{"formula": "BaPtP", "sg": "P213", "case": "r2SCAN structure", "xc": "DFT-HSE06", "average carrier speed at the Fermi level [×10⁵ m/s]": 3.51}
{"formula": "intermetallic RhBi3", "sg": "Pnma, no. 62", "case": "r2SCAN cell and atomic positions, with c > a > b", "xc": "r2SCAN + SOC", "remark": "without dispersion, so weakly bound layers or chains may lie too far apart", "average carrier speed at the Fermi level [×10⁵ m/s]": 3.88}
{"formula": "AuCu3-type LaSn3", "case": "structure optimized with r2SCAN", "xc": "DFT-r2SCAN", "average carrier speed at the Fermi level [×10⁵ m/s]": 9.99}
{"formula": "LuCoGe2 (lutetium cobalt germanide)", "sg": "Cmcm, no. 63", "case": "after r2SCAN structural relaxation, unit cell with a < c < b", "xc": "DFT-HSE06", "average carrier speed at the Fermi level [×10⁵ m/s]": 7.94}
{"formula": "rock-salt TiN", "sg": "Fm-3m", "case": "r2SCAN structure", "xc": "DFT-r2SCAN", "average carrier speed at the Fermi level [×10⁵ m/s]": 7.58}
{"formula": "SrNi2Ge (strontium nickel germanide)", "sg": "P63/mmc, no. 194", "case": "structure optimized with r2SCAN", "xc": "DFT-r2SCAN", "average carrier speed at the Fermi level [×10⁵ m/s]": 6.29}
{"formula": "Heusler MgNi2In", "case": "structure optimized with r2SCAN", "xc": "DFT-PBEsol", "average carrier speed at the Fermi level [×10⁵ m/s]": 6.61}
{"formula": "Ru5Si3 (ruthenium silicide)", "sg": "Pbam, no. 55", "case": "r2SCAN-relaxed structure, c < a < b", "xc": "DFT-PBEsol", "average carrier speed at the Fermi level [×10⁵ m/s]": 2.65}